Cs2Rb2TlBr5 (C2) | GGA-PBEsol | formation energy per atom: -1.7 eV per atom
CsRb5Au4I2 (C2) | MACE-MPA-0 (machine-learned potential) | formation energy per atom: -0.7 eV per atom
yttrium orthoaluminate (Pmc2_1) | r²SCAN | formation energy per atom: -3.6 eV per atom [expt.: YAlO3 (perovskite, Pnma): formation enthalpy = -1813.4 kJ/mol (298 K)]
TaSiC2 (P6_3mc) | SCAN | formation energy per atom: 0.0 eV per atom